Computed values

Zn<sub>3</sub>AgBa<sub>2</sub>Sb<sub>4</sub> (C222); r²SCAN; lattice parameter along the a axis 7.090 Å; cell parameter along the b axis 7.182 Å; lattice parameter c 10.48 Å
Ni<sub>9</sub>Y<sub>2</sub>Mg (R3m); r²SCAN; lattice parameter along the a axis 4.873 Å; lattice parameter c 23.78 Å; density 7.439 g/cc; average nearest-neighbor distance 2.511 Å; mean bond length at the Y site for 15-fold coordination 2.947 Å
Zr4RuN2 (Cmcm), S substituting for N, 1 in 8; r²SCAN; lattice parameter along the a axis 3.325 Å; cell parameter along the b axis 11.27 Å; lattice parameter c 11.94 Å; mean dopant-site bond length (CN = 6) 2.498 Å; per-atom volume change ΔV/V<sub>0</sub> 2.866 %
Ti<sub>6</sub>CO<sub>2</sub> (P-31m), B dopant on an O site (B<sub>O</sub>), 1 in 6; r²SCAN; lattice parameter along the a axis 5.219 Å; lattice parameter c 4.833 Å; mean dopant-site bond length (CN = 6) 2.188 Å; per-atom volume change ΔV/V<sub>0</sub> 1.877 %